{"compound": "ordered Hf0.25Zr0.25Ti0.5TaGe", "space_group": "Amm2, #38", "method": "GGA-PBEsol", "near-Fermi-level density of states (DOS, window half-width ≈ 0.4 eV) [states/eV per atom]": 0.556}
{"compound": "AuPd2", "space_group": "Fm-3m", "method": "rSCAN", "near-Fermi-level density of states (DOS, window half-width ≈ 0.4 eV) [states/eV per atom]": 1.728}
{"compound": "Zr-Pt-Ni compound ZrPt2Ni", "space_group": "P4/mmm, #123", "method": "GGA-PBEsol", "near-Fermi-level density of states (DOS, window half-width ≈ 0.4 eV) [states/eV per atom]": 0.391, "maximum zone-centre vibrational frequency of the computational cell [cm^-1]": 223.8}
{"compound": "chromium tungsten antimonide Cr3WSb8", "space_group": "P422, #89", "system": "-1.2% biaxial strain in the (110) plane", "method": "LDA", "near-Fermi-level density of states (DOS, window half-width ≈ 0.4 eV) [states/eV per atom]": 0.723, "spin polarization near the Fermi level [%]": 21.19, "largest on-site spin moment [μB]": 2.780}
{"compound": "scandium cobalt iridium boride ScCoIr2B2", "space_group": "Cccm, #66", "system": "-1% biaxial strain in the (010) plane", "method": "HSE03", "near-Fermi-level density of states (DOS, window half-width ≈ 0.4 eV) [states/eV per atom]": 0.280, "energy relative to the unstrained structure [meV atom⁻¹]": 3.627, "mean in-plane stress σ∥ (positive = tensile) [GPa]": -4.838}
{"compound": "LaSi2", "space_group": "P6/mmm", "method": "HSE06", "near-Fermi-level density of states (DOS, window half-width ≈ 0.4 eV) [states/eV per atom]": 0.531}
{"compound": "Cr-Ir-Rh compound Cr2IrRh", "space_group": "P4/mmm, #123", "method": "HSE06", "near-Fermi-level density of states (DOS, window half-width ≈ 0.4 eV) [states/eV per atom]": 0.543, "maximum zone-centre vibrational frequency of the computational cell [cm^-1]": 246.0}
{"compound": "yttrium zirconium scandium phosphide Y2ZrScP2", "space_group": "Immm, #71", "method": "HSE06", "near-Fermi-level density of states (DOS, window half-width ≈ 0.4 eV) [states/eV per atom]": 0.826, "maximum zone-centre vibrational frequency of the computational cell [cm^-1]": 286.8, "ΔH_mix relative to YScP (I4/mmm) and YZrP (I4/mmm) [meV atom⁻¹]": 34.07}
{"compound": "Mo-Pt compound MoPt3", "space_group": "P6_3/mmc, #194", "method": "HSE06", "near-Fermi-level density of states (DOS, window half-width ≈ 0.4 eV) [states/eV per atom]": 0.507, "maximum zone-centre vibrational frequency of the computational cell [cm^-1]": 203.5}
{"compound": "titanium selenide TiSe", "space_group": "Pnma, #62", "method": "BEEF-vdW", "near-Fermi-level density of states (DOS, window half-width ≈ 0.4 eV) [states/eV per atom]": 0.665}
{"compound": "Sc-Ti compound ScTi", "space_group": "P-6m2, #187", "system": "1 + 1 superlattice", "method": "LDA", "near-Fermi-level density of states (DOS, window half-width ≈ 0.4 eV) [states/eV per atom]": 1.382}
{"compound": "V-Ru-Pt compound VRuPt2", "space_group": "P4/mmm, #123", "method": "AM05", "near-Fermi-level density of states (DOS, window half-width ≈ 0.4 eV) [states/eV per atom]": 1.023, "spin polarization near the Fermi level [%]": 18.30, "largest on-site spin moment [μB]": 0.382}
{"compound": "Ta-Rh-Au compound Ta4Rh3Au", "space_group": "I4/mmm, #139", "method": "r²SCAN", "near-Fermi-level density of states (DOS, window half-width ≈ 0.4 eV) [states/eV per atom]": 0.713, "maximum zone-centre vibrational frequency of the computational cell [cm^-1]": 223.6, "ΔH_mix relative to TaRh (P4/mmm) and TaAu (P4/mmm) [meV atom⁻¹]": 8.978}
{"compound": "Bi2Sc6SbS3", "space_group": "C2/m, #12", "system": "-0.8% uniaxial strain along [010]", "method": "optB88-vdW", "near-Fermi-level density of states (DOS, window half-width ≈ 0.4 eV) [states/eV per atom]": 0.523}
{"compound": "ordered NbS0.75Se1.25", "space_group": "P3m1, #156", "system": "-2.4% uniaxial strain along [1-100]", "method": "LDA", "near-Fermi-level density of states (DOS, window half-width ≈ 0.4 eV) [states/eV per atom]": 0.736}
{"compound": "La10MgCd", "space_group": "I4/mmm", "method": "r²SCAN", "near-Fermi-level density of states (DOS, window half-width ≈ 0.4 eV) [states/eV per atom]": 1.349}